At the rVV10 level, SnReS3Se [P3m1, trigonal] shows a volumetric mass density of 6.021 g cm⁻³, an average nearest-neighbor distance of 2.547 Å, an a of 3.625 Å, a unit-cell edge length c of 11.63 Å and a mean distance d_avg of the 6 nearest atoms from the Re site of 2.467 Å.
At the PW91 level, beta-Sn (under biaxial strain of +2% in the (001) plane, other dimensions fixed) shows a DOS within ~0.2 eV of EF of 0.539 states/eV per atom, a Fermi velocity averaged over the Fermi surface of 12.00 10⁵ m/s, a strain-induced change in total energy of 8.313 meV atom⁻¹ and a mean biaxial stress (tension positive) of 2.082 GPa.
According to DFT (LDA), LiV2O5 (lithium vanadium oxide) [Pmmn, orthorhombic] has a magnetic moment per atom of 0.0 Bohr magnetons per atom.
According to PBE+D3(BJ), AgInOSe [Pmm2, orthorhombic] has a formation energy per atom of -0.2 eV atom⁻¹.
At the DFT (PBE) level, MnFe2Ni3 intermetallic [P4/mmm, tetragonal] (-0.5% biaxial strain parallel to (001)) shows a magnetic moment per atom of 1.4 Bohr magnetons per atom.
According to DFT (LDA), TaVN2 [P3m1] has a DOS within ~0.2 eV of EF of 0.412 states/eV per atom and a Fermi velocity averaged over the Fermi surface of 2.708 10⁵ m/s.
According to mBJ, Ga5AlN6 (gallium aluminum nitride) [R3, rhombohedral] has a directionally averaged hole effective mass (harmonic mean) of 0.619 mₑ.
At the MACE-MPA-0 (machine-learned potential) level, In2GaSb3 (indium gallium antimonide) [I-4m2, tetragonal] shows a GH of 19.83 GPa, an E_Hill of 51.67 GPa, a C11 of 76.18 GPa, a C12 of 17.97 GPa, a C13 of 36.16 GPa and a C33 of 60.38 GPa.